{"formula": "Cr_W–V_S complex in free-standing monolayer 2H-WS2", "xc": "rev-vdW-DF2", "remark": "its spin or shape changed in this method; a lower bound, as the guest's own compounds aren't counted; not checked against measurements", "ΔE_f, neutral charge state, W-rich, Cr supplied by bcc Cr [eV]": 2.23, "ΔE_f, neutral charge state, S-rich, Cr supplied by bcc Cr [eV]": 0.98}
{"formula": "amorphous SiO2 with one OH group per six Si atoms (Si36O75H6 model)", "case": "reaction Si-OH + HCl → Si-Cl + H2O of one molecule with one Si-OH bond, single site chosen for low TS energy, bond length: 1.62 Å, attacked Si coordination: 4 O, leaving O coordination: 1 H + 1 Si, bond angle at that O: 118°", "xc": "PBE0-D3(BJ) on r²SCAN+rVV10 geometries", "remark": "barely checked against measurements; the glass is a bond-switching model; probably about 0.2 eV too low, to judge by coupled cluster on molecules; a higher saddle may lie on the way", "transition state energy E_TS (referenced to the free gas and pristine glass) [eV]": 0.66, "transition-state energy above the molecule's lowest state beside the bond [eV]": 1.20}
{"formula": "monoclinic hafnia", "case": "C interstitial defect, charge +2, atom: Hf with 7 O at 2.02 to 2.25 Å and 1 C at 2.62 Å, 2.6 Å from the defect", "xc": "r2SCAN meta-GGA", "QTAIM atomic charge of Hf in the ground state [e]": 2.61, "Δq_Bader(Hf) relative to the pristine bulk [e]": -0.04}
{"formula": "elementary step *CHNH → *HCN + *H over Sc/Si-terminated ScSi(010) (lattice parameters ordered c < a < b)", "xc": "r²SCAN+rVV10//rev-vdW-DF2", "remark": "the same calculation in rev-vdW-DF2 missed its lab check", "forward activation barrier from the adsorbed reactant [eV]": 1.61}